r²SCAN predicts that Pd5Hg2In (I4/mmm) has an enthalpy of formation of -0.4 eV per atom.